Crystal, System, Theory, Remark, Quadrupole coupling C_Q of ¹¹⁵In [MHz]
amorphous InGaZnO4 (cooled at 3 K/ps), "In atom (bonded to 5 O at 2.07 to 2.21 Å), defect-free, quenched sample 3", LAK on r2SCAN geometries, "such values missed their lab check, which had only other elements; a learned potential made the glass", 215